DFT results

Crystal & Space group & Case & Theory & Remark & Result \\
\hline
AlMe2Cl adsorbed on bare C54-TiSi2(001) & - & non-dissociative adsorption, θ = 0.64 nm⁻² & r2SCAN+rVV10 & the thin slab distorts; the surface is metastable, as it has a lower form; at best metastable, as a reacted form is lower in r2SCAN+rVV10 & net Bader charge on the adsorbate -0.05 e; work function change on adsorption 0.08 eV \\
gas-phase dissociation AlMe2(vinyl) → AlMe(vinyl) + CH3 & - & - & CCSD(T)//ωB97X-D3(BJ) & not checked against measurements & bond dissociation energy at 0 K 3.57 eV \\
the reaction H2* + F* → HF* + H* on Al-terminated γ-TiAl(110) & - & - & rev-vdW-DF2 & not checked against measurements & reaction energy (each species adsorbed separately) 0.68 eV \\
reaction chain-C6* → CCCCC* + C* on Al/Ni-terminated NiAl(110) & - & chain-C6: a chain of bare carbon atoms & optB88-vdW//rev-vdW-DF2 & the same calculation in rev-vdW-DF2 missed its lab check & activation barrier from the adsorbed reactant 1.44 eV \\
amorphous In-Ga-O with In:Ga = 3:1 & - & In atom (neighbours O at 2.05, 2.10, 2.11, 2.11 and 2.18 Å; nearest metal In at 3.20 Å; 2.25 Å from the defect) at an O vacancy (charge +2; the missing O was bonded to 1 In and 2 Ga; nearest metals Ga at 2.0 Å, Ga at 2.1 Å, In at 2.2 Å, Ga at 3.2 Å and In at 3.2 Å) & LAK ΔSCF on r2SCAN geometries & not checked against measurements; a learned potential made the glass; without the cell's charged background, about 0.2 eV higher per unit of positive charge & core-level In 3d binding-energy shift (relative to its element's mean in the defect-free film) -0.22 eV \\
β-Ga2O3 & C2/m & Re on Ga's site, in its lowest form at each charge & HSE06 & the supercell may bias an open shell's anisotropy; not checked against measurements & lowest principal value of the elastic dipole (positive if it expands the crystal) (charge +3, Fermi level at the valence band top) 2.9 eV; middle principal value of the elastic dipole (positive if it expands the crystal) (charge +3, Fermi level at the valence band top) 9.2 eV; highest principal value of the elastic dipole (positive if it expands the crystal) (charge +3, Fermi level at the valence band top) 10.3 eV \\
GaN:Si (P63mc, [Si] = 2.7×10²¹ cm⁻³, 6.25% of N sites) & - & neutral dopants on a regular lattice, r2SCAN cell of the dopant-free crystal, SOC off & TASK on r2SCAN geometries & not checked against measurements; the valence band edge is ill-defined & computed mean energy of the lowest majority-spin impurity band in the gap (above the valence band edge) 0.050 eV; computed bottom of the lowest majority-spin impurity band in the gap (above the valence band edge) -0.62 eV; computed top of the lowest majority-spin impurity band in the gap (above the valence band edge) 0.65 eV; filling of the lowest majority-spin impurity band in the gap 100 %; share on Si of the lowest majority-spin impurity band in the gap 20 %; share on Si's neighbors of the lowest majority-spin impurity band in the gap 31 % \\
amorphous Al2O3 with 7.2 OH per nm² & - & reaction CHO2* + H* → HCOOH at a full inhibitor layer of HCOOH (bound by HCOOH + OH* → CHO2* + H2O; 4.5 per nm²), 1.11 nm² cell & r2SCAN+rVV10 & one patch of a glass that a learned potential made; other bonds change too; the slab has a lower form & H-O distance at the transition state (a bond that the reaction forms) 1.05 Å; O-H distance at the transition state (a bond that the reaction breaks) 1.47 Å; O-Al distance at the transition state (a bond that the reaction breaks) 3.50 Å; lower bound on the transition state's imaginary frequency 220 cm-1; zero-point correction to the activation barrier -0.09 eV \\
the gas-phase reaction AlH(N(CH3)2)2 → AlH(N(CH3)2) + N(CH3)2 & - & - & a collision-limit estimate on ωB97M-V//PBE0-D3(BJ) with Lindemann falloff & not checked against measurements & log10 of an upper bound on the rate constant in s⁻¹ (300 °C, in 100 Pa of N2) -15.8 \\
pair of neutral S and Pd atoms in vacuum & - & lowest-energy state found, with respect to the isolated atoms & scalar-relativistic PBE0 & not checked against measurements & interaction energy (2 Å apart) -2.646 eV \\
InGaZnO4 quenched into the amorphous state at 270 K ps⁻¹ & - & In atom (bonded to 5 O; 2.80 Å from the defect) at an O vacancy holding one H (charge -1; as H on metal; the missing O was bonded to 2 In and 1 Ga; nearest metals Zn at 1.5 Å, In at 1.9 Å, Zn at 2.1 Å, Zn at 2.6 Å and Ga at 3.0 Å) & HSE06 on r2SCAN geometries & such values missed their lab check, which had only other elements; a learned potential made the glass; metals trap two of the electrons, and in HSE06 such forms are almost never as stable as charge +1; includes a lasting rearrangement of the glass & quadrupole coupling C_Q of ¹¹⁵In 197 MHz \\
β-Si3N4(0001) surface with OH and NH densities of 6.0 and 6.0 nm⁻², respectively & - & reaction O-H* + SiMe2(NMe2)2 → O-SiMe2(NMe2)* + HNMe2 (SiMe2(NMe2)2 = bis(dimethylamino)dimethylsilane), at a gas pressure of 10 Pa, in a 1.50 nm² simulation cell & transition-state theory on ωB97M-V//r2SCAN+rVV10 & r2SCAN+rVV10 missed its lab check on sticking probabilities; a lower path may exist; the slab has a lower form & Arrhenius activation energy of the reaction from the adsorbed state (250 °C) 0.76 eV; log10 of the rate constant of the reaction from the adsorbed state in s⁻¹ (250 °C) 4.1; log10 of the reverse rate constant in s⁻¹ (250 °C) -5.5; log10 of the reaction probability per collision (250 °C) -5.6 \\
MoCl3* on Si-terminated Mo3Si(110) & - & - & rev-vdW-DF2 & this method missed its lab check & adsorption energy (negative if bound) -4.22 eV; formation energy (against Mo(s), HCl(g) and H2(g)) -3.13 eV \\
pair of neutral Mo and Pb atoms in vacuum & - & lowest state identified, spin-unrestricted SCF & scalar-relativistic r2SCAN & - & net number of unpaired spins (1.6 Å apart) 4; net number of unpaired spins (1.8 Å apart) 4 \\
clean CoSi2(111) with the surface stacking sequence Si/Co/Si & - & Cl atom (in Cl2W; bonded to W, and to Si of the surface) of reacted WCl5 (split into Cl2W (on Co and Si), 2 × Cl (on Si) and Cl (on Co and Si)), surface concentration Γ = 0.91 nm⁻² & r2SCAN ΔSCF on r2SCAN+rVV10 geometries & its lab check passed, but had no case like this; other products may be lower & core-level Cl 2p3/2 binding energy (from the Fermi level, calibrated to one measured line) 198.61 eV \\
Mo (bcc) sigma-5 (210)[001] symmetric tilt boundary containing Mg & - & 1 solute atom per 0.89 nm² & RPBE & only its sign in r2SCAN was checked against measurements & Rice-Wang change in the work of separation per solute atom (negative if embrittling) (solute left where the cleavage finds it) -0.66 eV \\